DFT results

compound & symmetry & case & method & result \\
\hline
ordered Mg$_{0.8}$Zn$_{0.2}$S & I$\bar{4}$m2, tetragonal & - & SCAN+rVV10 & electron effective mass 0.26 m_e \\
MgSn$_2$HgTe$_4$ & P2/m, monoclinic & - & TASK & density of states within about 0.2 eV of the Fermi level 0.270 states/eV per atom \\
CaBiBO$_4$ & C2/m, monoclinic & - & r2SCAN & volume 13.5 Å³/atom \\
ordered Sn$_{0.5}$Ge$_{0.2}$Si$_{0.3}$ & Imm2, orthorhombic & -2.4% isotropic strain within the (100) plane & HISS & energy relative to the unstrained cell 15.08 meV/atom; mean in-plane stress, positive in tension -3.713 GPa \\